First-principles data

1. Cd2ZrF8 in I-42m: r2SCAN DOS effective mass m_d* of the conduction band 0.58 m₀, N_c at 300 K 1.1e+19 cm⁻³, gap to the next-higher conduction band 1.50 eV, hole effective mass 3.4 m₀, density of states effective mass of holes 11 m₀, N_v at 300 K 8.6e+20 cm⁻³